First-principles data

formula; system; functional; average net Bader charge of 3 arsenic atoms at a distance of 2.9 Å from the defect centre [e]; average net Bader charge of 3 gallium atoms at a distance of 3.2 Å from the defect centre [e]; average net Bader charge of 5 gallium atoms at a distance of 4.1 Å from the defect centre [e]; average net Bader charge of 3 gallium atoms at a distance of 4.9 Å from the defect centre [e]; average net Bader charge of 2 arsenic atoms at a distance of 5.1 Å from the defect centre [e]
zinc-blende GaAs; complex of a substitutional Be impurity at the Ga site and a substitutional Se impurity at the As site, q = 0; r2SCAN meta-GGA; -0.93; 0.72; 0.66; 0.67; -0.67